{"formula": "(11-20) hexagonal BeNaSb surface", "sg": "#194", "case": "4.1 Å thick film", "xc": "TASK", "VBM depth below vacuum [eV]": 4.47}
{"formula": "hexagonal ZnCuBa2", "sg": "#194", "case": "Cd on the Cu site (Cd_{Cu}), 1/8 substitution", "xc": "r2SCAN", "remark": "doubtful", "energy of substitution [eV]": -0.21}
{"formula": "(1 1 0) cubic AlTlFr2F6 surface", "sg": "#225", "case": "12.9 Å thick film", "xc": "r²SCAN+D3(BJ)", "VBM depth below vacuum [eV]": 6.99}
{"formula": "monoclinic SnPb4Se2Te3", "sg": "#8", "xc": "PET-OMAD-S (machine-learned potential)", "GH [GPa]": 23.20, "polycrystalline Young's modulus (Hill) [GPa]": 58.99, "polycrystalline Poisson's ratio ν (Hill average)": 0.271, "longitudinal sound speed in the polycrystalline material [km s⁻¹]": 3.041, "polycrystalline shear wave velocity [km s⁻¹]": 1.704, "Debye temperature (elastic) [K]": 179.9}
{"formula": "monoclinic RuV11", "sg": "#12", "case": "Fe on the vanadium site (Fe_{V}) (site 3 of 5), 1/22 substitution", "xc": "LDA", "remark": "doubtful: it includes the strain energy of another functional's geometry", "energy of substitution [eV]": -0.77}
{"formula": "monoclinic AlGa2InSe6", "sg": "#15", "xc": "PET-OMat-S+D3(BJ) (machine-learned potential)", "formation energy [eV/atom]": -0.56}
{"formula": "tetragonal NbLi3O4", "sg": "#139", "xc": "PBEsol", "theoretical min. direct gap [eV]": 1.180}
{"formula": "MgZr", "sg": "P4/nmm", "case": "(110) surface, 10.8 Å film", "xc": "PBEsol", "surface energy per unit area [J/m2]": 1.39}